{"formula": "Sn3S2Se4", "sg": "P-3m1", "case": "P-3m1 order with 17% unlike pairs", "xc": "PBE+D3(BJ)", "total-energy difference E − E(ordered P3m1) [meV atom⁻¹]": 0.266}
{"formula": "ordered Ga0.625Al0.375N", "sg": "Cm, no. 8", "case": "Cm ordering, 50% unlike pairs", "xc": "PET-MAD-S 1.6 (machine-learned potential)", "total-energy difference E − E(ordered P3m1) [meV atom⁻¹]": -1.203}
{"formula": "ordered MoS0.5Se1.5", "sg": "P-3m1, no. 164", "case": "P-3m1 ordering, 5% unlike pairs", "xc": "DFT-HSE06", "remark": "doubtful: it includes the strain energy of another functional's geometry", "total-energy difference E − E(ordered P3m1) [meV atom⁻¹]": 0.781}
{"formula": "N2ScTi", "sg": "P-3m1, no. 164", "xc": "DFT-r2SCAN", "remark": "doubtful: it includes the strain energy of another functional's geometry", "total-energy difference E − E(ordered P3m1) [meV atom⁻¹]": 10.63}